Calculated properties

crystal, functional, remark, result
a-Si0.54Na0.3Zr0.16O1.55, r2SCAN+rVV10, a learned potential made the glass, isochoric specific heat capacity from harmonic phonons at 100 K 0.291 J/g·K; isochoric specific heat capacity from harmonic phonons at 150 K 0.430 J/g·K; isochoric specific heat capacity from harmonic phonons at 200 K 0.539 J/g·K; isochoric specific heat capacity from harmonic phonons at 250 K 0.625 J/g·K; isochoric specific heat capacity from harmonic phonons at 300 K 0.694 J/g·K; isochoric specific heat capacity from harmonic phonons at 400 K 0.795 J/g·K
a-Al0.38Hf0.32Sc0.16Ta0.14O1.8, r2SCAN+rVV10, a learned potential made the glass, isochoric specific heat capacity from harmonic phonons at 500 K 0.470 J/g·K; isochoric specific heat capacity from harmonic phonons at 600 K 0.490 J/g·K